Formula  Space group  Case  Functional  Remark  Result  experimental value
SnPb3Se4  #221  -  DFT (PBEsol)  -  lowest optical phonon at the zone centre (negative if imaginary) -34.74 cm⁻¹  -
eitelite Na2MgC2O6  -  P = 5 GPa  DFT (PBE)  -  lowest optical phonon at the zone centre (negative if imaginary) 115.8 cm⁻¹; mean electronic relative permittivity 2.516; long-wavelength refractive index (mean over directions) 1.586; birefringence (extraordinary less ordinary index) -0.166  Na2MgC2O6 (eitelite, R-3) at ambient pressure: refractive index = 1.605 (at 589 nm, in the basal plane)
HfZr2NbO8  #82  -  MACE-MPA-0 (machine-learned potential)  -  lowest optical phonon at the zone centre (negative if imaginary) 89.65 cm⁻¹  -
Zn4ZrSb2As2  #123  -  MACE-MPA-0 (machine-learned potential)  -  lowest optical phonon at the zone centre (negative if imaginary) 21.05 cm⁻¹  -
hexagonal close-packed Ir  -  under biaxial strain of +1% in the (0001) plane  PET-MAD-S 1.6 (machine-learned potential)  -  lowest optical phonon at the zone centre (negative if imaginary) 102.0 cm⁻¹  -
CsCl-type RuAl  -  under biaxial strain of +2% in the (111) plane  rev-vdW-DF2  -  lowest optical phonon at the zone centre (negative if imaginary) 274.3 cm⁻¹  -
Ti4NbN5  #166  -  GFN1-xTB (tight binding)  -  lowest optical phonon at the zone centre (negative if imaginary) 70.15 cm⁻¹  -
ScInN2  P-3m1  -  MACE-MPA-0 (machine-learned potential)  -  lowest optical phonon at the zone centre (negative if imaginary) 71.02 cm⁻¹  -
CaNbO2S  #123  -  DFT (PBE)  -  lowest optical phonon at the zone centre (negative if imaginary) -142.0 cm⁻¹  -
AuScCl4  #12  P = 6 GPa  PBE+D3(BJ)  -  lowest optical phonon at the zone centre (negative if imaginary) -44.60 cm⁻¹  -
RuCuAl2  #123  -  r2SCAN meta-GGA  -  lowest optical phonon at the zone centre (negative if imaginary) 146.2 cm⁻¹  -
GaAlAs2  #115  under biaxial strain of -4.5% in the (001) plane  DFT (PBEsol)  -  lowest optical phonon at the zone centre (negative if imaginary) 62.14 cm⁻¹  -
TiNbO4  #4  -  MACE-MPA-0 (machine-learned potential)  -  lowest optical phonon at the zone centre (negative if imaginary) 97.62 cm⁻¹  -
CdSn3Te4  #215  -  DFT (PBEsol)  -  lowest optical phonon at the zone centre (negative if imaginary) -30.28 cm⁻¹  -
Cd2AsCl  #156  uniaxial ε_[0001] = +2%, ε⊥ = 0  MACE-MPA-0 (machine-learned potential)  doubtful: it relaxed to a cell whose proportions differ from the given one's by over 8%  lowest optical phonon at the zone centre (negative if imaginary) -26.37 cm⁻¹  -
Th2Au  #140  -  r2SCAN meta-GGA  -  lowest optical phonon at the zone centre (negative if imaginary) 40.58 cm⁻¹  -
delta′-NbN  P63/mmc  -  DFT (PBEsol)  -  lowest optical phonon at the zone centre (negative if imaginary) 176.2 cm⁻¹  -
NaTi2CAs  #99  -  MACE-MPA-0 (machine-learned potential)  -  lowest optical phonon at the zone centre (negative if imaginary) 112.8 cm⁻¹  -
Zn2SSe  #156  +0.75% axial strain in the [11-20] direction  Stillinger-Weber (force field)  -  lowest optical phonon at the zone centre (negative if imaginary) 97.91 cm⁻¹  -
ThSbTe  P4/nmm  -  r2SCAN meta-GGA  -  lowest optical phonon at the zone centre (negative if imaginary) 54.72 cm⁻¹  -
MgCdNF  #156  under biaxial strain of +1.5% in the (0001) plane  DFT (PBEsol)  -  lowest optical phonon at the zone centre (negative if imaginary) 73.67 cm⁻¹  -
MgTiO3  R3m  -  MACE-MPA-0 (machine-learned potential)  -  lowest optical phonon at the zone centre (negative if imaginary) -80.05 cm⁻¹  -
Ta2O5  #65  -  DFT (PBE)  -  lowest optical phonon at the zone centre (negative if imaginary) -28.01 cm⁻¹; mean electronic relative permittivity 5.455; long-wavelength refractive index (mean over directions) 2.336  Ta2O5 (phase not stated): electronic permittivity = 4.8, refractive index = 2.28 (at 400 nm)
TaNbMo3Mn  #160  -  MACE-MPA-0 (machine-learned potential)  -  lowest optical phonon at the zone centre (negative if imaginary) 101.3 cm⁻¹  -